Calculated properties

[HSE06] Bi3InMo2O12 [C2/c, no. 15], lead atom occupying a bismuth lattice site (Pb_Bi), Wyck. 4e, frac. coords [0, 0.16, 0.25]: trap level Et − Ev (+1/0) = 0.75 eV, trap depth Ec − Et (+1/0) = 3.20 eV, trap level Et − Ev (0/−1) = 0.77 eV, trap depth Ec − Et (0/−1) = 3.18 eV
[HSE06] dolomite-type barium titanium borate, lanthanum atom occupying a barium lattice site (La_Ba) (remark: further charges may be stable; The perfect crystal gains by a distortion that a defect or a carrier set off in another calculation, so it is probably unstable at 0 K, and these numbers are for the undistorted form): trap level Et − Ev (+1/0) = 3.53 eV, trap depth Ec − Et (+1/0) = 0.71 eV
[HSE06] orpiment (arsenic trisulfide), vacant arsenic site (Vac_As), Wyck. 4e, frac. coords [0.38, 0.18, 0.01]: trap level Et − Ev (+1/0) = 1.15 eV, trap depth Ec − Et (+1/0) = 1.57 eV, trap level Et − Ev (0/−1) = 1.43 eV, trap depth Ec − Et (0/−1) = 1.29 eV, trap level Et − Ev (−1/−3) = 2.34 eV, trap depth Ec − Et (−1/−3) = 0.38 eV
[r2SCAN with HSE06 band edges] AlGeO3 [P-31m, no. 162], vacant oxygen site (Vac_O): trap level Et − Ev (+2/+1) = 1.35 eV, trap depth Ec − Et (+2/+1) = 3.69 eV, trap level Et − Ev (+1/0) = 1.73 eV, trap depth Ec − Et (+1/0) = 3.31 eV
[r2SCAN with HSE06 band edges] La4Bi2O9 [P1], La vacancy, site 1a at 0.05 0.68 0.36 (remark: further charges may be stable): trap level Et − Ev (0/−1) = 1.45 eV, trap depth Ec − Et (0/−1) = 2.16 eV, trap level Et − Ev (−1/−3) = 1.45 eV, trap depth Ec − Et (−1/−3) = 2.16 eV
[r2SCAN+rVV10 with HSE06 band edges] dehydroxylated pyrophyllite (Al2Si4O11) [P-1, no. 2], nitrogen atom occupying an oxygen lattice site (N_O), crystallographic site 2i, (x, y, z) = (0.4, 0.18, 0.63): trap level Et − Ev (0/−1) = 2.22 eV, trap depth Ec − Et (0/−1) = 3.89 eV
[HSE06] 4H-SiC [P63mc], interstitial C next to interstitial F: trap level Et − Ev (−1/−2) = 2.66 eV, trap depth Ec − Et (−1/−2) = 0.48 eV, trap level Et − Ev (−2/−3) = 3.13 eV, trap depth Ec − Et (−2/−3) = 0.01 eV
[r2SCAN with HSE06 band edges] gamma-dicalcium silicate [Pnma, no. 62], fluorine atom occupying an oxygen lattice site (F_O), 4c lattice site at (0.04, 0.25, 0.7) in reduced coordinates: trap level Et − Ev (+1/−1) = 4.42 eV, trap depth Ec − Et (+1/−1) = 1.50 eV
[r2SCAN with HSE06 band edges] diamond-cubic Ge [Fd-3m], interstitial Mg (remark: further charges may be stable): trap level Et − Ev (+2/+1) = 0.76 eV, trap depth Ec − Et (+2/+1) = 0.01 eV, trap level Et − Ev (+1/0) = 0.76 eV, trap depth Ec − Et (+1/0) = 0.00 eV
[r2SCAN with HSE06 band edges] Zn4SeS3 [P-43m, no. 215], sulfur on the zinc site (S_Zn): trap level Et − Ev (−1/−2) = 1.92 eV, trap depth Ec − Et (−1/−2) = 1.11 eV
[r2SCAN with HSE06 band edges] AlSiO3 [P-31m, no. 162], chlorine atom occupying an oxygen lattice site (Cl_O): trap level Et − Ev (+1/0) = 4.45 eV, trap depth Ec − Et (+1/0) = 2.37 eV, trap level Et − Ev (0/−1) = 5.00 eV, trap depth Ec − Et (0/−1) = 1.82 eV
[HSE06] CaB4S7 [Pmn21], Fe on Ca's site: trap level Et − Ev (+1/0) = 0.01 eV, trap depth Ec − Et (+1/0) = 3.77 eV, trap level Et − Ev (0/−1) = 2.76 eV, trap depth Ec − Et (0/−1) = 1.02 eV
[r2SCAN with HSE06 band edges] t-zirconia, hydrogen interstitial (H_i): trap level Et − Ev (+1/−1) = 4.00 eV, trap depth Ec − Et (+1/−1) = 1.70 eV
[r2SCAN with HSE06 band edges] double perovskite lanthanum zinc titanate, hydrogen interstitial (H_i): trap level Et − Ev (+1/−1) = 3.75 eV, trap depth Ec − Et (+1/−1) = 0.93 eV
[DD-RSH-CAM] CaV2O6 [C2/m], Li on Ca's site (remark: further charges may be stable): trap level Et − Ev (0/−1) = 2.25 eV, trap depth Ec − Et (0/−1) = 4.16 eV
[HSE06] AgBiS2 [R-3m], Bi on Ag's site (remark: further charges may be stable): trap level Et − Ev (+2/+1) = 1.11 eV, trap depth Ec − Et (+2/+1) = 0.00 eV, trap level Et − Ev (+1/0) = 1.11 eV, trap depth Ec − Et (+1/0) = 0.00 eV